## one N atom on free-standing monolayer h-BN with a single N vacancy, the relaxed defect's two sides differ, and one is called the upper, where it lands from above
r2SCAN+rVV10 results
height above the sheet's mid-plane: 0.00 Å
Bader charge of N: -2.26 e
magnetic moment in the PAW sphere of N: 0.00 μB
shortest distance from the guest N to the sheet's B: 1.44 Å
largest displacement of an atom of the sheet: 0.34 Å
net spin moment: 0.00 μB

## a-HfO2 slab with 6.7 surface OH per nm², bis(ethylcyclopentadienyl)ruthenium adsorbed on a full inhibitor layer of aniline (bound by aniline + OH* → C6H6N* + H2O; 4.2 per nm²), less one molecule per cell,, 1.19 nm² cell
HSE06-D3(BJ)//r2SCAN+rVV10 results
remark: not checked against measurements; one patch of a glass that a learned potential made
molecular adsorption energy (negative if bound): -0.87 eV

## OH on 1 ML H-capped 4H-SiC(0001) (one H atop each top Si), coverage 1.02 per nm², intact
r2SCAN+rVV10 results
remark: a self-trapped state could be lower; the gap nearly closes, so it's sensitive to the cell and method; at best metastable, as a reacted form is lower in r2SCAN+rVV10
net Bader charge on the adsorbate: -0.85 e
vacuum level shift on adsorption: -0.24 eV
magnitude of the adsorbate's Hirshfeld spin moment: 0.03 μB

## amorphous Ga-Zn-O with Ga:Zn = 1:5, O atom (bonded to 4 Zn; 3.99 Å from the defect) at interstitial H (charge -1; as a hydroxyl; nearest metals Zn at 2.4 Å, Zn at 2.4 Å, Zn at 2.6 Å, Zn at 2.6 Å and Zn at 3.3 Å)
LAK on r2SCAN geometries results
remark: such values missed their lab check; a learned potential made the glass; it may ionize in a larger cell; metals trap two of the electrons, and in HSE06 such forms are almost never as stable as charge +1; includes a lasting rearrangement of the glass
quadrupole coupling C_Q of ¹⁷O: 2.64 MHz

## amorphous oxide with a metal composition of In:Ga:Zn = 3:1:1, In atom (bonded to 6 O at 2.11 to 2.36 Å), defect-free, quenched sample 1
DFT (r2SCAN) results
remark: such values missed their lab check, which had only other elements; a learned potential made the glass
quadrupole coupling C_Q of ¹¹⁵In: 171 MHz
field-gradient asymmetry η: 0.83

## Sr–Xe pair (neutral atoms, isolated), lowest electronic state found
scalar-relativistic r2SCAN results
highest occupied orbital energy (3.75 Å apart): -3.32 eV
highest occupied orbital energy (4 Å apart): -3.39 eV
highest occupied orbital energy (4.4 Å apart): -3.48 eV

## aqueous half-reaction [Cu(OH)4]⁻ + e⁻ ⇌ [Cu(OH)4]²⁻
ωB97M-V/C-PCM//B3LYP-D4 with no outer waters and a literature proton hydration energy results
remark: the same calculation in ωB97M-V/SMD missed its lab check
standard reduction potential vs SHE: 0.32 V

## beta-Si3N4 (P63/m), Mg on Si's site next to O on N's site, charge 0, spin 1/2, on the N site with 3 Si at a mean 1.74 Å, about C1 symmetry, nucleus: N with 3 Si at 1.74 to 1.76 Å, 2.79 Å from the atom with the most spin
hybrid DFT (HSE06) results
principal ¹⁴N hyperfine value (smallest in size): 2.43 MHz
principal ¹⁴N hyperfine value (middle in size): 2.44 MHz
principal ¹⁴N hyperfine value (largest in size): 16.1 MHz
core-polarization part of the isotropic ¹⁴N hyperfine coupling: -4.38 MHz